DFT results

| Compound | Space group | System | Theory | Result |
|---|---|---|---|---|
| rhombohedral ordered AlP0.5Sb0.5 (11-20) surface | R3m | slab thickness = 6.2 Å | DFT-PBEsol | average nearest-neighbor distance 2.426 Å; slab thickness between the outermost nuclei 4.927 Å; shortest nearest-neighbor distance 2.321 Å |
| tetragonal GeO2 (0 0 1) surface | - | slab thickness = 4.4 Å | DFT-PBE | average nearest-neighbor distance 1.795 Å; slab thickness between the outermost nuclei 3.283 Å; shortest nearest-neighbor distance 1.771 Å |
| AlBN2 | - | (11-20) surface slab, film thickness ~9 Å, {110}-oriented with respect to the parent cubic axes, P in place of the outermost N | DFT-PBE | average nearest-neighbor distance 1.639 Å; distance between the outermost atomic planes 8.902 Å; nearest-neighbor distance between a substituted site and the rest of the film 1.962 Å |
| rhombohedral LiScTe2 (11-20) surface | R3m | slab thickness = 4.6 Å | DFT-PBEsol | average nearest-neighbor distance 2.752 Å; slab thickness between the outermost nuclei 2.647 Å; shortest nearest-neighbor distance 2.703 Å |
| hexagonal ordered Ta0.5Nb0.5C (11-20) surface | P-6m2 | slab thickness = 5.6 Å | DFT-PBE | average nearest-neighbor distance 2.086 Å; slab thickness between the outermost nuclei 4.146 Å; shortest nearest-neighbor distance 2.041 Å |
| rhombohedral Li5NCl2 (11-20) surface | R-3m | slab thickness = 5.4 Å | DFT-r2SCAN | average nearest-neighbor distance 2.098 Å; slab thickness between the outermost nuclei 5.104 Å; shortest nearest-neighbor distance 1.860 Å |
| orthorhombic NbMo (1 0 0) surface | Cmmm | slab thickness = 11.3 Å | DFT-PBE | average nearest-neighbor distance 2.712 Å; slab thickness between the outermost nuclei 9.617 Å; shortest nearest-neighbor distance 2.634 Å |
| D023 ZrAl3 | I4/mmm | (100) surface, 4.0 Å film | DFT-PBEsol | average nearest-neighbor distance 2.719 Å; slab thickness between the outermost nuclei 2.979 Å; shortest nearest-neighbor distance 2.596 Å |
| monoclinic BiSbTe3 | P2/m | ultrathin sheet, thickness 1 layer | PBE+D3(BJ) | average nearest-neighbor distance 3.037 Å; distance between the outermost atomic planes 7.535 Å; unit-cell edge length a 4.286 Å; unit-cell edge length b 7.449 Å |
| ilmenite-type NiTiO3 (0001) surface | - | slab thickness = 9.2 Å | DFT-PBE | average nearest-neighbor distance 1.873 Å; slab thickness between the outermost nuclei 7.837 Å; shortest nearest-neighbor distance 1.836 Å |
| tetragonal ordered Ga0.5Al0.5N (1 1 0) surface | P4/mmm | slab thickness = 10.3 Å | DFT-PBEsol | average nearest-neighbor distance 2.048 Å; slab thickness between the outermost nuclei 8.434 Å; shortest nearest-neighbor distance 1.990 Å |
| trigonal MgHgZn2O4 (11-20) surface | P3m1 | slab thickness = 5.0 Å | DFT-PBE | average nearest-neighbor distance 1.945 Å; slab thickness between the outermost nuclei 3.843 Å; shortest nearest-neighbor distance 1.860 Å |
| orthorhombic Cd3SSe2 (1 1 0) surface | Cmc2_1 | slab thickness = 8.5 Å | DFT-PBE | average nearest-neighbor distance 2.566 Å; slab thickness between the outermost nuclei 8.066 Å; shortest nearest-neighbor distance 2.485 Å |
| trigonal PtSeTe (11-20) surface | P3m1 | slab thickness = 5.9 Å | DFT-PBEsol | average nearest-neighbor distance 2.510 Å; slab thickness between the outermost nuclei 3.723 Å; shortest nearest-neighbor distance 2.430 Å |
| monoclinic CsBSe3 (0 0 1) surface | P2_1/c | slab thickness = 5.9 Å | DFT-PBEsol | average nearest-neighbor distance 2.297 Å; slab thickness between the outermost nuclei 7.260 Å; shortest nearest-neighbor distance 1.891 Å |
| monoclinic MoP2 (1 0 0) surface | C2/m | slab thickness = 7.4 Å | DFT-PBEsol | average nearest-neighbor distance 2.400 Å; slab thickness between the outermost nuclei 5.583 Å; shortest nearest-neighbor distance 2.266 Å |